DFT results

With r2SCAN, we obtain for ZrYGe (P4/nmm) a computed energy gap of 0.00 eV.

Calculations on AgNa$_{4}$I$_{5}$ (R-3m) with LDA yield a directionally averaged hole effective mass (harmonic mean) of 1.064 m_0.